DFT results

formula; symmetry; system; functional; cutoff frequency for 50% of the phonon heat transport [cm-1]; cutoff frequency for 90% of the phonon heat transport [cm-1]
La3BeInS7; P63; at 300 K; r²SCAN; 34; 100
Zn3TeS2; Cc; at 600 K; r²SCAN; 42; 65